Calculated properties

According to SOGGA11-X, orthorhombic sodium tetraselenophosphate (Na3PSe4) (Pmn2_1) has a calculated lowest direct bandgap of 4.564 eV.
At the r2SCAN meta-GGA level, tetragonal CdAuCaGe2 (I-4m2) (on the lattice of BaAuCdGe2) shows a ⟨dNN⟩ of 2.804 angstrom and an average Ca-site bond length (16 nearest neighbors) of 3.552 angstrom.